First-principles data

When wurtzite cadmium oxide [P63mc] is calculated with PET-OMat-S (machine-learned potential), the G_VRH is 22.34 GPa, the VRH Young's modulus is 61.99 GPa, the C11 is 123.8 GPa, the C12 is 82.55 GPa, the C13 is 75.26 GPa and the C33 is 113.5 GPa.
We ran PBE+D3(BJ) on InSbSe2Te [R3m] and found that its G_VRH is 14.05 GPa, its VRH Young's modulus is 37.51 GPa, its C11 is 78.71 GPa, its C12 is 35.01 GPa and its C13 is 24.99 GPa.
We ran PET-OMat-S (machine-learned potential) on ordered NiSi0.75Ge0.25 [Pm] and found that its G_VRH is 59.14 GPa and its VRH Young's modulus is 157.5 GPa.
When W6CoPt [P4/mmm] is calculated with MACE-MPA-0 (machine-learned potential), the G_VRH is 63.63 GPa, the VRH Young's modulus is 176.6 GPa, the C11 is 311.8 GPa, the C12 is 234.3 GPa, the C13 is 238.3 GPa and the C33 is 314.8 GPa.